First-principles data

LuIrAl (P-62m) by PET-OMat-S (machine-learned potential) -> atomic volume 18.5 A^3/atom